Computed values

Crystal	Symmetry	Theory	Absorption of a small sphere in water (400 to 700 nm) [μm²/μm³]	Absorption of a small sphere in water (700 to 1350 nm) [μm²/μm³]
Hf4SiN3	P63/mmc	r2SCAN	19	3.6
Ti$_{3}$FeRu$_{4}$	P4/mmm, tetragonal	r2SCAN	6.7	2.8
SrMg2ZnSn	I4mm	r2SCAN	18	5.5
ZrPt	Pm-3m	r2SCAN	30	3.9